Computed values

## RhCo5Ni4 (P1), Pd substituting for Ni (site 2 of 4), 1 in 12
r2SCAN results
a: 4.341 angstrom
cell length b: 5.022 angstrom
lattice constant c: 5.638 angstrom
average distance from the dopant site to its 12 nearest neighbors: 2.559 angstrom
lattice volume change on a per-atom basis: 1.538 %

## InGa₂NAs₂ (No. 44)
r2SCAN results
a: 3.807 angstrom
cell length b: 3.894 angstrom
lattice constant c: 16.19 angstrom